DFT results

* In2Ga2BN5 in I-4m2: r2SCAN hole effective mass mh* harmonically averaged over directions 0.303 m_0
* Fe6MnPdB4 in Amm2: HISS net spin moment 1.71 μB per atom